homogeneous gas reaction in which RuHCl(CO)₃ and AlH₃ swap ligands to yield RuH₂(CO)₃ and AlH₂Cl | ωB97X-D3(BJ) | r(Ru–H) for the bond formed in the first product 1.54 angstrom | Mayer bond index for the Ru-H bond formed in the first product 0.90 | Hirshfeld charge of Ru in the first product 0.21 e | r(Al–Cl) for the bond formed in the second product 2.10 angstrom | Mayer bond order between the newly bonded Al and Cl atoms in the second product 1.18 | charge on the aluminum centre in the second product by Hirshfeld partitioning 0.52 e